{"formula": "monoclinic HfO2", "case": "Zr-Y pair (Zr_Hf–Y_Hf), charge +1, spin 1, about C1 symmetry, nucleus: Hf with 7 O at 2.06 to 2.18 Å, 2.17 Å from the atom with the most spin", "xc": "DD-PBE0 on HSE06 geometries", "remark": "the isotropic part lacks core polarization", "isotropic ¹⁷⁷Hf hyperfine coupling a [MHz]": -8.65, "axial ¹⁷⁷Hf hyperfine coupling b (A∥ = a + 2b) [MHz]": -0.32}